First-principles data

According to HSE06 ΔSCF on r2SCAN+rVV10 geometries, an S atom (in COS; bonded to C) of reacted COS (turned into C2H3OS (with CH3 from the slab, on Si)) on α-cristobalite SiO₂(101) surface with 2.4 OSi(CH3)3 and 2.4 OH groups per nm² (coverage 0.61 per nm²) (remark: not checked against measurements; one of several forms of this termination; other products may be lower) has a ΔBE(S 2p3/2) vs. S bonded to C in COS(g) of -3.50 eV.
According to PBEsol ΔSCF on r2SCAN+rVV10 geometries, an S atom (bonded to C and S, and to Cu of the surface; one of 2 alike) of intact adsorbed Me2S2 on clean Cu(111) surface (coverage 1.14 per nm²) (remark: not checked against measurements; at best metastable, as a reacted form is lower) has a core-level S 2p3/2 binding-energy shift (relative to S bonded to C and S in gaseous Me2S2, after adding the adsorbate-free surface's work function) of -0.86 eV.
According to r2SCAN ΔSCF on r2SCAN+rVV10 geometries, an S atom (bonded to H and C, and to Zr of the surface; donating an H bond to O) of intact adsorbed MeSH on clean (1̄11)-oriented monoclinic ZrO₂ surface (coverage 0.75 per nm²) (remark: not checked against measurements; at best metastable, as a reacted form is lower) has a core-level S 2p3/2 binding-energy shift (relative to S bonded to H and C in gaseous MeSH) of -0.91 eV, an initial-state part of the S 2p3/2 shift (relative to S bonded to H and C in gaseous MeSH) of 0.90 eV and a final-state (screening) part of the S 2p3/2 shift (relative to S bonded to H and C in gaseous MeSH) of -1.81 eV.
At the HSE06 ΔSCF on r2SCAN+rVV10 geometries level, an S atom (bonded to H and C, and to Hf of the surface) of intact adsorbed EtSH on (1̄11)-oriented monoclinic HfO₂ with a hydroxylated surface holding 2.3 terminal OH, 2.3 bridged OH and 2.3 H₂O per square nanometre (coverage 0.76 per nm²) (remark: not checked against measurements) shows a ΔEB(S 2p3/2) relative to S bound to H and C in C₂H₅SH(g) of -0.42 eV.
According to r2SCAN ΔSCF on r2SCAN+rVV10 geometries, an S atom (in SH; bonded to H, and to La of the surface; accepting 5 H bonds from O) of reacted H2S (split into SH (on La) and H (on O)) on hydroxylated hexagonal La2O3(0001), with 10.0 OH per nm² (coverage 0.83 per nm²) (remark: not checked against measurements; one of several forms of this termination; the surface is metastable, as it has a lower form; other products may be lower; a little less sure, as it converged slowly) has a S 2p3/2 CLS relative to S coordinated to 2 H in an isolated H₂S molecule of -5.41 eV and a S 2p3/2 final-state shift (screening part only) vs. S bonded to 2 H in H₂S(g) of -2.31 eV.
At the RPBE ΔSCF on r2SCAN+rVV10 geometries level, an S atom (in C4H9S; bonded to C, and to 2 Si of the surface) of reacted BuSH (split into C4H9S (on Si) and H (on Si)) on pristine NiSi(010) in the Pnma setting with b as the smallest lattice parameter (coverage 0.89 per nm²) (remark: not checked against measurements; the thin slab distorts; the surface is metastable, as it has a lower form; other products may be lower) shows a core-level S 2p3/2 binding-energy shift (relative to S bonded to H and C in gaseous BuSH, after adding the adsorbate-free surface's work function) of -1.74 eV.
According to PBEsol ΔSCF on r2SCAN+rVV10 geometries, an S atom (bonded to H and C, and to 2 Rh of the surface) of intact adsorbed MeSH on clean Rh(111) surface (coverage 1.01 per nm²) (remark: not checked against measurements; at best metastable, as a reacted form is lower) has a core-level S 2p3/2 binding-energy shift (relative to S bonded to H and C in gaseous MeSH, after adding the adsorbate-free surface's work function) of -0.10 eV.
According to HSE06 ΔSCF on r2SCAN+rVV10 geometries, an S atom (in F3S; bonded to 3 F, and to Ge of the surface) of reacted SF4 (split into F3S (on Ge) and F (on Si)) on H/Si₀.₅Ge₀.₅(100)-(2×1) with two H per dimer, one on each atom (coverage 0.82 per nm²) (remark: not checked against measurements; one random arrangement of the alloy; other products may be lower; less sure, as electrons probably drifted into a level that the hole pulls down) has a S 2p3/2 CLS relative to S coordinated to 4 F in an isolated SF₄ molecule of -6.46 eV.